Formula & Space group & Case & Method & Remark & Isotropic ²⁷Al hyperfine coupling a [MHz] & Axial ²⁷Al hyperfine coupling b (A∥ = a + 2b) [MHz] \\
\hline
w-aluminum nitride & - & S–Zr complex (S$_\text{N}$–Zr$_\text{Al}$), charge +1, spin 1/2, about Cs symmetry, nucleus: Al with 4 N at 1.86 to 1.90 Å, 3.23 Å from the atom with the most spin, mean of 2 alike & DD-PBE0 on HSE06 geometries & the isotropic part lacks core polarization & 6.52 & 0.86 \\
α-alumina & R$\bar{3}$c & F–Zr complex (F$_\text{O}$–Zr$_\text{Al}$), charge -1, spin 1/2, about C1 symmetry, nucleus: Al with 1 F at 1.73 Å and 5 O at 1.88 to 1.98 Å, 3.1 Å from the atom with the most spin & HSE06 & the isotropic part lacks core polarization & 13.8 & 3.04 \\
α-quartz silica & - & Al–Li complex (Al$_\text{Si}$–Li$_\text{i}$), charge +1, spin 1/2, about C1 symmetry, nucleus: Al with 4 O at 1.67 to 1.82 Å and 1 Li at 2.58 Å, part of the defect, 1.82 Å from the atom with the most spin & DD-PBE0 on HSE06 geometries & HSE06, which gave the structure, may spread the hole too far; the isotropic part lacks core polarization & -24.8 & 1.31 \\
rock-salt magnesium oxide & - & Al–Sc complex (Al$_\text{Mg}$–Sc$_\text{Mg}$), charge +1, spin 1/2, about C2v symmetry, nucleus: Al with 6 O at 1.93 to 1.99 Å, part of the defect, 3.02 Å from the atom with the most spin & HSE06 & the isotropic part lacks core polarization & 66.3 & 0.55 \\
hafnium silicate & I4$_1$/amd & Al–Si complex (Al$_\text{Si}$–Si$_\text{Hf}$), charge 0, spin 1/2, about C1 symmetry, nucleus: Al with 4 O at 1.73 to 1.87 Å, part of the defect, 1.87 Å from the atom with the most spin & r²SCAN on HSE06 geometries & a lower, rearranged state exists; the isotropic part lacks core polarization & -12.6 & 0.74 \\